Calculated properties

crystal  symmetry  case  functional  remark  result
zinc-blende carborundum  -  Cd(C) defect, q = +1, 3 unpaired spins, without phonon-carrier scattering  HSE06 (partly with r²SCAN force constants) + T-matrix and Boltzmann transport  the same calculation in r2SCAN missed its lab check on dopants that give free carriers; the defect's scattering is probably a little low; leaves out scattering by the defect's spin or reorientation; may not be converged in the phonon mesh; from a small supercell, whose images affect the defect strongly  lattice thermal conductivity κL (300 K, 1e17 defects/cm³) 538 W/m-K; kL (300 K, defect conc. 1e18 cm⁻³) 521 W/m-K; κph (T = 300 K, n_def = 1 × 10¹⁹ cm⁻³) 421 W/m-K; lattice thermal conductivity κL (300 K, 1e20 defects/cm³) 185 W/m-K
zinc-blende boron monophosphide  F-43m, #216  F(P) defect, charge state 0, optimized geometry with off-center F, 1E20 defects/cc  r²SCAN + T-matrix and Boltzmann transport  this method missed its lab check  LTC at 300 K with the defect modelled solely by its mass difference ΔM 408 W/m-K; lattice thermal conductivity at 300 K with defect scattering from force-constant changes only 132 W/m-K
baddeleyite-type hafnium dioxide  -  N(O) defect, threefold-coordinated O site, -1 charge state, free-carrier scattering neglected, defect concentration 1×10²⁰ cm⁻³, lattice parameters a < b < c  r²SCAN + T-matrix and Boltzmann transport  this method missed its lab check on dopants that give free carriers; the defect's scattering is probably a little low; the host's anharmonic force constants fit less well than usual  a-axis phonon thermal conductivity at 300 K 12.9 W/m-K; κph (∥ b, T = 300 K) 14.3 W/m-K; lattice thermal conductivity perpendicular to the ab plane at 300 K 10.9 W/m-K
bixbyite indium sesquioxide  -  N(O) defect, charge state +3, 2 unpaired electrons, off-center N, free-carrier scattering neglected, defect concentration 1 × 10²⁰ cm⁻³  HSE06 (partly with r²SCAN force constants) + T-matrix and Boltzmann transport  the same calculation in r2SCAN missed its lab check on dopants that give free carriers; the defect's scattering is probably a little low; leaves out scattering by the defect's spin or reorientation; rough, as an atom is too loosely held to be harmonic  lattice thermal conductivity at 300 K with defect scattering from force-constant changes only 8.26 W/m-K
zinc-blende aluminium antimonide  -  P(Al) defect, charge-neutral  r²SCAN + T-matrix and Boltzmann transport  this method missed its lab check  lattice thermal conductivity κL (300 K, 1e17 defects/cm³) 62.5 W/m-K; kL (300 K, defect conc. 1e18 cm⁻³) 59.7 W/m-K; κph (T = 300 K, n_def = 1 × 10¹⁹ cm⁻³) 45.4 W/m-K; lattice thermal conductivity κL (300 K, 1e20 defects/cm³) 19.5 W/m-K; phononic thermal conductivity at 300 K with 1 × 10²¹ defects per cubic centimetre 5.63 W/m-K
C  Fd-3m  Mg on C's site, charge +1, 3 unpaired electrons, no free-carrier scattering  PBEsol (partly with r²SCAN force constants) + T-matrix and Boltzmann transport  the same calculation in r2SCAN missed its lab check on dopants that give free carriers; leaves out scattering by the defect's spin or reorientation; rough, as it's largely extrapolated to long waves; from a small supercell, whose images affect the defect strongly  phononic thermal conductivity at 300 K with 1 × 10²¹ defects per cubic centimetre 189 W/m-K
IGZO  R3m, #160  Sb(Ga) defect, ordered structure, +2 charge state, defect concentration 1×10²⁰ cm⁻³, electron-phonon scattering neglected  HSE06 (partly with r²SCAN force constants) + T-matrix and Boltzmann transport  the same calculation in r2SCAN missed its lab check on dopants that give free carriers; the defect's scattering is probably a little low; the real, disordered material conducts heat much less well  phonon thermal conductivity normal to the c-axis at 300 K 24.5 W/m-K; lattice thermal conductivity along the c axis at 300 K 18.4 W/m-K
rock-salt magnesium monoxide  -  N(O) defect, q = +1, 2 unpaired spins, without phonon-carrier scattering  r²SCAN + T-matrix and Boltzmann transport  this method missed its lab check on dopants that give free carriers; the defect's scattering is probably a little low; leaves out scattering by the defect's spin or reorientation  lattice thermal conductivity κL (300 K, 1e17 defects/cm³) 53.8 W/m-K; kL (300 K, defect conc. 1e18 cm⁻³) 53.6 W/m-K; κph (T = 300 K, n_def = 1 × 10¹⁹ cm⁻³) 51.8 W/m-K; lattice thermal conductivity κL (300 K, 1e20 defects/cm³) 40.7 W/m-K; phononic thermal conductivity at 300 K with 1 × 10²¹ defects per cubic centimetre 18.3 W/m-K
sapphire (aluminium oxide)  -  F(O) defect, charge state -1, off-site F (interstitial–vacancy-like), free-carrier scattering neglected, defect concentration 1×10²⁰ cm⁻³  HSE06 (partly with r²SCAN force constants) + T-matrix and Boltzmann transport  the same calculation in r2SCAN missed its lab check on dopants that give free carriers; the defect's scattering is probably a little low  phonon thermal conductivity normal to the c-axis at 300 K 24.7 W/m-K; lattice thermal conductivity along the c axis at 300 K 25.7 W/m-K
cubic boron monoarsenide  -  Co(B) defect, defect conc. 1E20/cm3, q = -1, 3 unpaired e⁻, excl. free-carrier scattering  PBEsol (partly with r²SCAN force constants) + T-matrix and Boltzmann transport  the same calculation in r2SCAN missed its lab check on dopants that give free carriers; leaves out scattering by the defect's spin or reorientation; from a small supercell, whose images affect the defect strongly  LTC at 300 K with the defect modelled solely by its mass difference ΔM 302 W/m-K; lattice thermal conductivity at 300 K with defect scattering from force-constant changes only 203 W/m-K
zinc-blende indium monoarsenide  -  Y(In) defect, charge-neutral  r²SCAN + T-matrix and Boltzmann transport  this method missed its lab check; the host's gap nearly or wholly closes in this functional  lattice thermal conductivity κL (300 K, 1e17 defects/cm³) 24.1 W/m-K; kL (300 K, defect conc. 1e18 cm⁻³) 23.8 W/m-K; κph (T = 300 K, n_def = 1 × 10¹⁹ cm⁻³) 21.2 W/m-K; lattice thermal conductivity κL (300 K, 1e20 defects/cm³) 13.6 W/m-K; phononic thermal conductivity at 300 K with 1 × 10²¹ defects per cubic centimetre 6.75 W/m-K
wurtzite aluminium nitride  -  Li(Al) defect, neutral charge state, spin moment 2 μB, defect density 1×10²⁰ cm⁻³, orientationally averaged  r²SCAN + T-matrix and Boltzmann transport  this method missed its lab check; leaves out scattering by the defect's spin or reorientation; the change in the bonds probably reaches beyond the atoms calculated; rough, as its electronic state depends on the k-points  LTC at 300 K with the defect modelled solely by its mass difference ΔM 285 W/m-K; lattice thermal conductivity at 300 K with defect scattering from force-constant changes only 128 W/m-K
zinc-blende aluminium arsenide  -  Zn(i) defect, charge state +2, free-carrier scattering neglected  PBEsol (partly with r²SCAN force constants) + T-matrix and Boltzmann transport  the same calculation in r2SCAN missed its lab check on dopants that give free carriers; the defect's scattering is probably a little low  lattice thermal conductivity κL (300 K, 1e17 defects/cm³) 70.4 W/m-K; kL (300 K, defect conc. 1e18 cm⁻³) 69.2 W/m-K; κph (T = 300 K, n_def = 1 × 10¹⁹ cm⁻³) 59.9 W/m-K; lattice thermal conductivity κL (300 K, 1e20 defects/cm³) 32.7 W/m-K; phononic thermal conductivity at 300 K with 1 × 10²¹ defects per cubic centimetre 12.8 W/m-K
zinc-blende gallium monophosphide  F-43m, #216  O(P) defect, charge state -1, free-carrier scattering neglected, defect concentration 1 × 10²⁰ cm⁻³  PBEsol (partly with r²SCAN force constants) + T-matrix and Boltzmann transport  the same calculation in r2SCAN missed its lab check on dopants that give free carriers; the defect's scattering is probably a little low; from a small supercell, whose images affect the defect strongly  lattice thermal conductivity κL at 300 K for a boundary mean free path of 20 nm 6.09 W/m-K; lattice thermal conductivity κL at 300 K for a boundary mean free path of 100 nm 12.7 W/m-K; lattice thermal conductivity κL at 300 K for a boundary mean free path of 1000 nm 24.5 W/m-K
diamond cubic Si  Fd-3m  Er on Si's site, charge +1, Er relaxed off the site, no free-carrier scattering, 1e20 defects/cm³  r²SCAN + T-matrix and Boltzmann transport  this method missed its lab check on dopants that give free carriers; rough, as its electronic state depends on the k-points; sensitive to a small gap between the defect's levels  lattice thermal conductivity κL at 300 K for a boundary mean free path of 20 nm 11.5 W/m-K; lattice thermal conductivity κL at 300 K for a boundary mean free path of 100 nm 19.3 W/m-K; lattice thermal conductivity κL at 300 K for a boundary mean free path of 1000 nm 25.8 W/m-K
ZB GaAs  -  Br dopant on an As site, charge state +2, free-carrier scattering neglected, defect concentration 1 × 10²⁰ cm⁻³  HSE06 (partly with r²SCAN force constants) + T-matrix and Boltzmann transport  the same calculation in r2SCAN missed its lab check on dopants that give free carriers  LTC at 300 K with the defect modelled solely by its mass difference ΔM 46.1 W/m-K
monoclinic gallia  -  C(Ga) defect, tetrahedrally coordinated Ga site, q = +1, C displaced from the site after relaxation, without free-carrier scattering, orientation-averaged  r²SCAN + T-matrix and Boltzmann transport  this method missed its lab check on dopants that give free carriers; the defect's scattering is probably a little low  lattice thermal conductivity κL (300 K, 1e17 defects/cm³) 18.7 W/m-K; kL (300 K, defect conc. 1e18 cm⁻³) 18.7 W/m-K; κph (T = 300 K, n_def = 1 × 10¹⁹ cm⁻³) 18.2 W/m-K; lattice thermal conductivity κL (300 K, 1e20 defects/cm³) 15.1 W/m-K; phononic thermal conductivity at 300 K with 1 × 10²¹ defects per cubic centimetre 8.20 W/m-K
cubic cadmium(II) telluride  -  -  r²SCAN + Boltzmann transport (3- and 4-phonon and isotope scattering)  well above measurements, though those samples conduct poorly  lattice thermal conductivity κL at 300 K for a boundary mean free path of 20 nm 1.37 W/m-K; lattice thermal conductivity κL at 300 K for a boundary mean free path of 100 nm 2.62 W/m-K; lattice thermal conductivity κL at 300 K for a boundary mean free path of 1000 nm 4.64 W/m-K
wurtzite GaN  P63mc  Fe on Ga's site, neutral, 5 unpaired electrons, 1e20 defects/cm³, averaged over directions  PBEsol (partly with r²SCAN force constants) + T-matrix and Boltzmann transport  the same calculation in r2SCAN missed its lab check; leaves out scattering by the defect's spin or reorientation  LTC at 300 K with the defect modelled solely by its mass difference ΔM 208 W/m-K; lattice thermal conductivity at 300 K with defect scattering from force-constant changes only 195 W/m-K
zinc-blende GeSi  F-43m  Ru on Si's site, ordered model, neutral  PBEsol (partly with r²SCAN force constants) + T-matrix and Boltzmann transport  the same calculation in r2SCAN missed its lab check; from a small supercell, whose images affect the defect strongly; the real, disordered material conducts heat much less well  lattice thermal conductivity κL (300 K, 1e17 defects/cm³) 108 W/m-K; kL (300 K, defect conc. 1e18 cm⁻³) 104 W/m-K; κph (T = 300 K, n_def = 1 × 10¹⁹ cm⁻³) 85.0 W/m-K; lattice thermal conductivity κL (300 K, 1e20 defects/cm³) 48.1 W/m-K; phononic thermal conductivity at 300 K with 1 × 10²¹ defects per cubic centimetre 19.6 W/m-K
wurtzite zinc monoxide  -  Si(Zn) defect, charge state +2, free-carrier scattering neglected, defect concentration 1 × 10²⁰ cm⁻³  r²SCAN + T-matrix and Boltzmann transport  this method missed its lab check on dopants that give free carriers; the defect's scattering is probably a little low  phonon thermal conductivity normal to the c-axis at 300 K 33.1 W/m-K; lattice thermal conductivity along the c axis at 300 K 35.8 W/m-K
monoclinic zirconium oxide  P21/c, #14  vacancy on the O sublattice, O site, CN = 4, q = +2, N_def = 1e20 cm^-3, no phonon-carrier scattering, directional avg.  HSE06 (partly with r²SCAN force constants) + T-matrix and Boltzmann transport  the same calculation in r2SCAN missed its lab check on dopants that give free carriers; the defect's scattering is probably a little low; the host's anharmonic force constants fit less well than usual; a lower structure may have been missed; this charge state may not be the stable one  lattice thermal conductivity κL at 300 K for a boundary mean free path of 20 nm 4.44 W/m-K; lattice thermal conductivity κL at 300 K for a boundary mean free path of 100 nm 6.41 W/m-K; lattice thermal conductivity κL at 300 K for a boundary mean free path of 1000 nm 8.56 W/m-K
zinc-blende InP  F-43m  Sc on In's site, neutral, 1e20 defects/cm³  r²SCAN + T-matrix and Boltzmann transport  this method missed its lab check  LTC at 300 K with the defect modelled solely by its mass difference ΔM 38.9 W/m-K; lattice thermal conductivity at 300 K with defect scattering from force-constant changes only 35.5 W/m-K